Computed values

1. IrP3O9 (space group P-1, No. 2), T/K = 600: DFT-r2SCAN ω at 50% κph accumulation 50 1/cm, ω at 90% κph accumulation 290 1/cm
2. AgBiZnO4 (space group Imma), holes: r2SCAN + SOC (remark: The undoped crystal's own electrons and holes change the coefficient by 10 μV/K or more up to 10²¹ per cm³ at 300 K, up to 10²¹ at 600 K and up to 10²¹ at 900 K, and the second set's often at heavier doping and lower temperature too. Those values, of which some even have their sign reversed, hang on the overlap, and on giving electrons and holes the same relaxation time. r2SCAN can close a real gap. HSE06 gives these bands a gap of 0.37 eV; The holes are so heavy that they may hop rather than move in bands, which the calculation assumes) thermoelectric power at 600 K and a carrier density of 1e+18 cm⁻³ -59 μV/K, thermoelectric power at 600 K and a carrier density of 1e+19 cm⁻³ -58 μV/K, thermoelectric power at 600 K and a carrier density of 1e+20 cm⁻³ -53 μV/K, thermoelectric power at 600 K and a carrier density of 1e+21 cm⁻³ 14 μV/K